DFT results

compound  system  theory  remark  result
amorphous mixed oxide of indium, gallium and zinc in the atomic proportions 1:3:6  nearest metal to an H on metal at an O vacancy holding one H (charge -1; with two electrons trapped on metals)  r2SCAN ΔSCF  not checked against measurements; a learned potential made the glass; most sites may ionize in a larger cell; most sites are probably less stable than at charge +1  1σ scatter in ΔEB(Ga 2p) over 11 sites where the atom is Ga 0.25 eV
amorphous In-Ga-Zn oxide (In:Ga:Zn = 3:2:1)  nearest metal to an H on metal at an O vacancy holding one H (charge -1; with two electrons trapped on metals)  HSE06 ΔSCF on r2SCAN geometries  not checked against measurements; a learned potential made the glass; most sites may ionize in a larger cell; some sites include a lasting rearrangement of the glass; most sites are probably less stable than at charge +1  1σ scatter in ΔEB(Ga 2p) over 15 sites where the atom is Ga 0.35 eV; 1σ scatter in ΔEB(In 3d) over 12 sites where the atom is In 0.26 eV; 1σ scatter in ΔEB(Zn 2p) over 4 sites where the atom is Zn 0.35 eV